formula & space group & system & functional & net moment [μB per atom] \\
\hline
Fe2Ni6Pd & C2/m & (0 0 1) face, 14.3 Å thick & HSE06 & 1.3 \\